| compound | system | functional | result |
|---|---|---|---|
| transition state for the gas-phase protolysis reaction Ga(C2H5)2(OH) + H2O → Ga(C2H5)(OH)2 + C2H6 | along the singlet reaction coordinate | ωB97X-D3(BJ) | Ga-C distance (breaking bond) 2.18 Å; Ga-C Mayer bond order (breaking bond) 0.56; H-O distance (breaking bond) 1.24 Å; H-O Mayer bond order (breaking bond) 0.46; Ga-O distance (forming bond) 1.99 Å; Ga-O Mayer bond order (forming bond) 0.60 |
| protonolysis reaction GaH(C2H5)2(g) + H2(g) → GaH2(C2H5)(g) + C2H6(g) | - | ωB97X-D3(BJ) | Ga-C distance (reacting bond in the first reactant) 1.97 Å; Ga-C Mayer bond order (reacting bond in the first reactant) 1.01; Hirshfeld charge on the Ga in the first reactant 0.46 e; H-H distance (reacting bond in the second reactant) 0.76 Å; H-H Mayer bond order (reacting bond in the second reactant) 1.00 |